Computed values

A Ni(Co) center in SrCo2Ga3 [Cmcm, orthorhombic] (1 in every 8 substituted) was studied in DFT-PBEsol, where its substitutional energy equals -0.4 eV.
Within DFT (r2SCAN), a Cu(Au) center in Ca2PtAu [P4/mmm, tetragonal] (1 in every 8 substituted) is found to have a substitutional energy of 1.6 eV.
An O(N) center (site 1 of 4) in GaAl4BN6 [P3, trigonal] (1 in every 18 substituted) was studied in GAM, where its substitutional energy equals -0.6 eV.
A Cl(Te) center (site 2 of 5) in Pb8Sn2Se5Te5 [P1, triclinic] (1 in every 10 substituted) was studied in DFT (LDA) (remark: doubtful: it includes the strain energy of another functional's geometry), where its substitutional energy equals -0.7 eV.
A Br(B) center in V3B2 [P4/mbm, tetragonal] (1 in every 12 substituted) was studied in DFT-PBEsol, where its substitutional energy equals 4.6 eV.
A P(Se) center (site 2 of 2) in a sheet of Mo2SSe2Te (1 in every 12 substituted) was studied in DFT-PBEsol, where its substitutional energy equals 1.5 eV.
Within optPBE-vdW, a Bi(Se) center (next to 3 Ta) in HfTaS2Se2 [Cm, monoclinic] (1 in every 12 substituted) (remark: doubtful: it includes the strain energy of another functional's geometry) is found to have a substitutional energy of 2.0 eV.
Within DFT (r2SCAN), an In(Pd) center in Fe2RhPd [P4/mmm, tetragonal] (1 in every 8 substituted) (remark: doubtful: it includes the strain energy of another functional's geometry) is found to have a substitutional energy of 0.7 eV.
Within HSE06+D3(BJ), a Zn(Bi) center in tetradymite-type Bi2Se2Te (1 in every 14 substituted) (remark: doubtful: it includes the strain energy of another functional's geometry) is found to have a substitutional energy of 0.5 eV.
A Ge(Al) center in Ag2ZnAlTe4 [I-4, tetragonal] (1 in every 4 substituted) was studied in WC (remark: doubtful: it includes the strain energy of another functional's geometry), where its substitutional energy equals 0.7 eV.
Within hybrid DFT (HSE06), Nb substituting for Mo in MoAl12 [Im-3] (1 in 4) (remark: doubtful) is found to have a substitutional energy of 0.4 eV.
Within hybrid DFT (HSE06), a La(Sr) center (13-fold site) in BaSr3Zn2 [P4mm, tetragonal] (1 in every 12 substituted) (remark: doubtful) is found to have a substitutional energy of 0.0 eV.
Within hybrid DFT (HSE06), a Si(As) center in Ta4C2SbAs [P-6m2, hexagonal] (1 in every 4 substituted) is found to have a substitutional energy of 0.5 eV.
Within hybrid DFT (HSE06), a Re(Ge) center (site 1 of 2) in GeSe2 [Fdd2, orthorhombic] (1 in every 12 substituted) (remark: doubtful: it includes the strain energy of another functional's geometry) is found to have a substitutional energy of 1.3 eV.
Within PET-OMat-S (machine-learned potential), a Co(Pt) center in PtPd4InGe [P4/mmm, tetragonal] (1 in every 4 substituted) is found to have a substitutional energy of 1.3 eV.
A Cr(Ta) center (site 1 of 2) in 6R-TaSe2 (1 in every 8 substituted) was studied in r2SCAN+rVV10 (remark: doubtful: it includes the strain energy of another functional's geometry), where its substitutional energy equals 0.3 eV.
An O(N) center (site 2 of 3) in Sc4In3N7 [R3, rhombohedral] (1 in every 14 substituted) was studied in hybrid DFT (HSE06), where its substitutional energy equals -1.6 eV.
Within HSE06+D3(BJ), a Br(Te) center (site 2 of 5) in Sb4STe5 [Pm, monoclinic] (1 in every 20 substituted) (remark: doubtful: it includes the strain energy of another functional's geometry) is found to have a substitutional energy of -0.3 eV.
An Al(Sn) center (site 1 of 3) in Ba2AgIn3Sn4 [C222, orthorhombic] (1 in every 12 substituted) was studied in MS1 (remark: doubtful: it includes the strain energy of another functional's geometry), where its substitutional energy equals 0.2 eV.
Within hybrid DFT (HSE06), an As(Te) center in Fr2ZnTe2 [C2/c, monoclinic] (1 in every 12 substituted) is found to have a substitutional energy of 2.0 eV.
Within r2SCAN+rVV10, a Pt(Ni) center in Cr2NiB2 [Immm, orthorhombic] (1 in every 7 substituted) is found to have a substitutional energy of 1.3 eV.
Within DFT-PBEsol, an Ag(Pt) center in Mg4Pt2PdAu [R-3m, rhombohedral] (1 in every 8 substituted) is found to have a substitutional energy of 1.1 eV.
Within r2SCAN+D3(BJ)+SOC, a Sn(As) center in Ga4P2AsSb [Pm, monoclinic] (1 in every 4 substituted) (remark: doubtful) is found to have a substitutional energy of 1.5 eV.
Within DFT-PBEsol, a Te(S) center (site 1 of 3) in enargite-type Cu3PS4 (1 in every 16 substituted) is found to have a substitutional energy of 1.3 eV.